gas-phase reaction Ta(tBu)F4 → TaHF4 + Me2C=CH2 / PBE0-D3(BJ) / magnitude of the transition state's imaginary frequency: 514 cm-1 / C-H distance in the transition state (breaking bond): 1.581 Å / Ta-C distance in the transition state (breaking bond): 2.481 Å / Ta-H distance in the transition state (forming bond): 1.801 Å
Fe-substituted polar orthorhombic Hf₀.₅Zr₀.₅O₂ with Fe on 12.5% of cation sites and 3.12% of the O sites vacant to compensate it, fully relaxed, single Hf₁₄Zr₁₄Fe₄O₆₂ SQS / r2SCAN+rVV10 / volume per cation site: 33.31 Å³ / mean polar displacement of the anions from their fluorite sites: 0.257 Å / net spin moment of the cell (from a start with parallel spins): 20 μB